DFT results

K4B10O15(OH)4 (C2/c) was studied in DFT (r2SCAN), where its electron mass (at 21° from [10−1]) equals 0.58 m_e, its electron mass (along b) equals 0.62 m_e and its electron mass (at 4° from [101]) equals 0.71 m_e. Within r²SCAN+rVV10, LaCuPCl (R-3m) is found to have an electron mass (in the ab plane) of 0.78 m_e and an electron mass (along c) of 0.85 m_e.